DFT results

| Crystal | Symmetry | Case | Functional | Workfunction [eV] |
|---|---|---|---|---|
| (11$\bar{2}$0) Pt$_{2}$YBaP$_{2}$ surface | P$\bar{3}$m1, no. 164 | 6.2 Å film | DFT-HSE06 | 3.8 |
| (101) RuNb$_{8}$ surface | I4/mmm, no. 139 | 9.2 Å film | r2SCAN+SOC | 3.7 |